Calculated properties

rhombohedral CsBrF₆ (R-3, rhombohedral) by HSE06+D3 -> formation energy from the elements -1.49 eV per atom
NbCuSi (P4/nmm) by r2SCAN -> formation energy from the elements -0.53 eV per atom
Y2Sc2Ga2O (I4/mmm) by r2SCAN -> formation energy from the elements -1.46 eV per atom
hexagonal Nb₃C (P6₃22, hexagonal) by r2SCAN -> formation energy from the elements -0.32 eV per atom
Ca3In2O6 (Pbam) by HSE06 -> formation energy from the elements -2.34 eV per atom
monoclinic Tl₂Se₅ (C2/m, monoclinic) by HSEsol -> formation energy from the elements -0.16 eV per atom
rhombohedral Al₂C₃N₆ (R-3c, rhombohedral) by r²SCAN+rVV10 -> formation energy from the elements -0.57 eV per atom
Pt5B2 (C2/c) by r2SCAN -> formation energy from the elements -0.22 eV per atom
InGa3O6 (Cm) by HSE06 -> formation energy from the elements -1.79 eV per atom
tetragonal Al₄Au₃Sr (P4/mmm, tetragonal) by r2SCAN -> formation energy from the elements -0.62 eV per atom
triclinic ordered CaZr₀.₅Ti₀.₅SiO₅ (P-1, triclinic) by r2SCAN -> formation energy from the elements -3.38 eV per atom
CsSb2F7 (C2/c) by r2SCAN -> formation energy from the elements -2.66 eV per atom